We ran r²SCAN on LiCa2BC2 (space group P4_2/mnm) and found that its ρ is 2.19 g/cm^3, its energy above the lowest-energy combination of other phases is 112 meV per atom and its cohesive energy is 4.72 eV atom⁻¹.
We ran r²SCAN on KCd2As2 (space group I4/mmm) and found that its ρ is 5.37 g/cm^3, its energy above the lowest-energy combination of other phases is 70 meV per atom, its cohesive energy is 2.10 eV atom⁻¹ and its N(E_F) is 0.49 per eV per atom.
When AgTiO(AsO4) (space group P2_1/c) is calculated with r²SCAN, the ρ is 5.17 g/cm^3, the energy above the lowest-energy combination of other phases is 0 meV per atom and the cohesive energy is 4.96 eV atom⁻¹.
We ran r²SCAN on CuIn6 (space group P4/mmm) and found that its ρ is 7.42 g/cm^3, its cohesive energy is 2.60 eV atom⁻¹ and its N(E_F) is 0.434 per eV per atom.
When SrPb(CO3)2 (space group Pm) is calculated with r²SCAN, the ρ is 5.05 g/cm^3, the energy above the lowest-energy combination of other phases is 21 meV per atom and the cohesive energy is 5.65 eV atom⁻¹.
We ran r²SCAN on ScTaRh2 (space group Fm-3m) and found that its ρ is 11.06 g/cm^3, its cohesive energy is 6.37 eV atom⁻¹ and its N(E_F) is 1.004 per eV per atom.
We ran GGA-PBEsol on Dy3Sc2S6 (space group C2/m) and found that its ρ is 5.66 g/cm^3 and its N(E_F) is 0.39 per eV per atom.
When Ba3Au (space group Cmcm) is calculated with GGA-PBEsol, the ρ is 5.68 g/cm^3 and the N(E_F) is 1.14 per eV per atom.
When ScCuGe (space group P6_3mc) is calculated with r²SCAN, the ρ is 6.15 g/cm^3, the cohesive energy is 4.64 eV atom⁻¹ and the N(E_F) is 0.12 per eV per atom.
When RuP3 (space group Im-3) is calculated with r²SCAN, the ρ is 4.97 g/cm^3, the energy above the lowest-energy combination of other phases is 172 meV per atom, the cohesive energy is 4.55 eV atom⁻¹ and the N(E_F) is 0.69 per eV per atom.
When Li3GeS2Cl (space group P2_1/m) is calculated with r²SCAN, the ρ is 2.30 g/cm^3, the energy above the lowest-energy combination of other phases is 61 meV per atom and the cohesive energy is 3.57 eV atom⁻¹.
When Ca5Al5Si3H2 (space group R3m) is calculated with r²SCAN, the ρ is 2.19 g/cm^3, the cohesive energy is 3.54 eV atom⁻¹ and the N(E_F) is 0.265 per eV per atom.
When CaPdSi (space group Pnma) is calculated with GGA-PBE, the ρ is 5.02 g/cm^3, the energy above the lowest-energy combination of other phases is 40 meV per atom, the cohesive energy is 4.14 eV atom⁻¹ and the N(E_F) is 0.53 per eV per atom.
When beta1-Cu3Al (space group Fm-3m) is calculated with r²SCAN, the ρ is 7.48 g/cm^3, the energy above the lowest-energy combination of other phases is 17 meV per atom, the cohesive energy is 4.00 eV atom⁻¹ and the N(E_F) is 0.26 per eV per atom.
Measurements on Te6O11Cl2 (Cmcm) find a density of 5.52 g/cm³ (X-ray density). When Te6O11Cl2 (space group Cmcm) is calculated with r2SCAN+rVV10, the ρ is 5.52 g/cm^3, the energy above the lowest-energy combination of other phases is -27 meV per atom and the cohesive energy is 3.68 eV atom⁻¹.
We ran GGA-PBEsol on YCd2 (space group P6/mmm) and found that its ρ is 7.44 g/cm^3 and its N(E_F) is 0.70 per eV per atom.
We ran r²SCAN on Li2RuSi (space group R-3m) and found that its ρ is 4.56 g/cm^3, its energy above the lowest-energy combination of other phases is 15 meV per atom, its cohesive energy is 3.98 eV atom⁻¹ and its N(E_F) is 0.18 per eV per atom.
When CaCu2CdZn2 (space group Cmmm) is calculated with r²SCAN, the ρ is 6.53 g/cm^3, the cohesive energy is 2.52 eV atom⁻¹ and the N(E_F) is 0.424 per eV per atom.
When SrMgBiH (space group P3m1) is calculated with r²SCAN, the ρ is 5.40 g/cm^3 and the energy above the lowest-energy combination of other phases is 39 meV per atom.
We ran r2SCAN+rVV10 on Ga2Sb2Te5 (space group P3m1) and found that its ρ is 5.90 g/cm^3, its energy above the lowest-energy combination of other phases is 16 meV per atom and its cohesive energy is 2.93 eV atom⁻¹.
We ran r2SCAN+rVV10 on HfMoSb4 (space group Cm) and found that its ρ is 9.24 g/cm^3, its cohesive energy is 4.24 eV atom⁻¹ and its N(E_F) is 0.075 per eV per atom.
We ran r2SCAN+rVV10 on CsBi2CuS4 (space group Cmc2_1) and found that its ρ is 5.96 g/cm^3, its energy above the lowest-energy combination of other phases is 3 meV per atom and its cohesive energy is 3.46 eV atom⁻¹.
We ran r2SCAN+rVV10 on Zr6MnTe2 (space group P-62m) and found that its ρ is 7.39 g/cm^3, its energy above the lowest-energy combination of other phases is -11 meV per atom, its cohesive energy is 5.50 eV atom⁻¹ and its N(E_F) is 0.58 per eV per atom.
When CsK2Au3Bi2 (space group R-3m) is calculated with r2SCAN+rVV10, the ρ is 7.94 g/cm^3, the energy above the lowest-energy combination of other phases is -15 meV per atom and the cohesive energy is 2.83 eV atom⁻¹.
We ran r2SCAN+rVV10 on SnBrF (space group Pna2_1) and found that its ρ is 5.17 g/cm^3 and its cohesive energy is 3.59 eV atom⁻¹.
Experimentally, TlIO3 (R3m) has a density of 6.8 g/cm³ (trigonal). We ran r²SCAN on TlIO3 (thallous iodate) (space group R3m) and found that its ρ is 6.79 g/cm^3, its energy above the lowest-energy combination of other phases is -8 meV per atom and its cohesive energy is 2.93 eV atom⁻¹.
We ran r²SCAN on LiRu3Al4 (space group P4/mmm) and found that its ρ is 6.33 g/cm^3, its energy above the lowest-energy combination of other phases is 55 meV per atom, its cohesive energy is 4.96 eV atom⁻¹ and its N(E_F) is 0.52 per eV per atom.
We ran r²SCAN on Li6AuZn (space group Pm-3) and found that its ρ is 3.94 g/cm^3, its energy above the lowest-energy combination of other phases is 47 meV per atom, its cohesive energy is 2.00 eV atom⁻¹ and its N(E_F) is 0.34 per eV per atom.
When BaSn2Bi2Sb2 (space group R-3m) is calculated with r2SCAN+rVV10, the ρ is 7.14 g/cm^3, the energy above the lowest-energy combination of other phases is 9 meV per atom, the cohesive energy is 3.22 eV atom⁻¹ and the N(E_F) is 0.02 per eV per atom.
When Cs2Pd (space group P6_3/mmc) is calculated with r²SCAN, the ρ is 4.99 g/cm^3 and the cohesive energy is 1.76 eV atom⁻¹.
When Rb2SbF5 (rubidium pentafluoroantimonate(III)) (space group Cmcm) is calculated with r²SCAN, the ρ is 4.32 g/cm^3, the energy above the lowest-energy combination of other phases is -57 meV per atom and the cohesive energy is 3.88 eV atom⁻¹.
As measured, NaBH4 (Fm-3m) has a density of 1.08 g/cm³. When α-NaBH4 (space group F-43m) is calculated with r²SCAN, the ρ is 1.14 g/cm^3, the energy above the lowest-energy combination of other phases is 16 meV per atom and the cohesive energy is 3.14 eV atom⁻¹.